Calculated properties

At the DFT (r2SCAN) level, BaN₁₀Si₇ (No. 7) (remark: signs depend on the cell's orientation) shows a d31 of -0.7 pC/N, a d32 of 0.9 pC/N, a d33 of 0.3 pC/N and a d35 of -1.2 pC/N.
According to DFT (r2SCAN), Al₇GaN₈ (No. 8) (remark: signs depend on the cell's orientation) has a d11 of -4.5 pC/N, a d12 of 1.9 pC/N, a d13 of 1.9 pC/N, a d15 of 0.0 pC/N, a d24 of 0.1 pC/N and a d26 of 2.6 pC/N.
According to r2SCAN+rVV10 and r2SCAN, defect chalcopyrite Ga₂HgTe₄ (remark: signs depend on the cell's orientation) has a d14 of 6.0 pC/N, a d15 of -1.3 pC/N, a d31 of 0.7 pC/N and a d36 of 6.2 pC/N.
According to DFT (r2SCAN), Ba₃Mg₂O₁₄Si₄Sr (No. 8) (remark: signs depend on the cell's orientation) has a d31 of 1.5 pC/N, a d32 of -1.3 pC/N, a d33 of 0.0 pC/N and a d35 of 0.8 pC/N.
At the r2SCAN+rVV10 and HSE06 level, GdGeKS₄ (No. 4) (remark: signs depend on the cell's orientation) shows a d14 of -1.0 pC/N, a d16 of -3.4 pC/N, a d21 of 1.6 pC/N, a d22 of 5.0 pC/N, a d23 of -4.5 pC/N and a d25 of 0.8 pC/N.
At the DFT (r2SCAN) level, PtSSi (No. 29) (remark: signs depend on the cell's orientation) shows a d15 of 3.1 pC/N, a d24 of 1.3 pC/N, a d31 of 1.2 pC/N, a d32 of -0.7 pC/N and a d33 of -0.1 pC/N.
At the DFT (r2SCAN) level, AsB₂P (No. 122) (remark: signs depend on the cell's orientation) shows a d14 of 0.9 pC/N and a d36 of 0.9 pC/N.
At the DFT (r2SCAN) level, Mg7Al22O40 (Cm) (remark: signs depend on the cell's orientation) shows a d31 of 0.0 pC/N, a d32 of -0.2 pC/N, a d33 of 0.2 pC/N and a d35 of -0.4 pC/N.